DFT results

crystal	system	theory	remark	energy of a shear domain wall (Frenkel-Kontorova model) [eV/nm]	energy of a tensile domain wall (Frenkel-Kontorova model) [eV/nm]	width of a tensile domain wall (Frenkel-Kontorova model) [nm]
In2S3 bilayer (α-In2Se3 type) with the upper layer fourfold side down on the lower layer fourfold side up, sliding from AcBbA BcCaB to AcBbA CaAbC	at +2% biaxial strain, sites lettered from the bottom, anions in capitals	rev-vdW-DF2	not checked against measurements; a layer's own planes slip at some shifts, so it may keep its form only by symmetry	0.683	1.236	5.67